First-principles data

1. orthorhombic MnFe2Ge3 [Cmmm]: PET-OMat-S (machine-learned potential) Voigt–Reuss–Hill shear modulus 84.99 GPa, Hill Young's modulus E_H 210.9 GPa, isotropic Poisson ratio (VRH) 0.241, longitudinal wave velocity of the polycrystalline aggregate 5.862 km s⁻¹, transverse acoustic velocity v_T in polycrystalline form 3.425 km s⁻¹, elastic Debye temperature θ_D 461.8 K